Sc3Hf2ZrN6 [C2/m, monoclinic], (010)-oriented surface, 9.5-Å-thick slab by HSEsol (remark: doubtful: the k-mesh, or the interpolation on it, may be too coarse) -> workfunction 2.69 eV
Al4Ga2PN5 [C2, monoclinic] by r²SCAN -> calculated band gap 0.71 eV
Ca2InGaN2 [P4mm, tetragonal], Sn(Ga), site fraction 1/4 by v2-sregTM (remark: doubtful) -> DOS within ~0.4 eV of EF 0.111 states/eV per atom
Mg4IrPdIn2 [P-6m2, hexagonal] by rev-vdW-DF2 -> DOS within ~0.4 eV of EF 0.443 states/eV per atom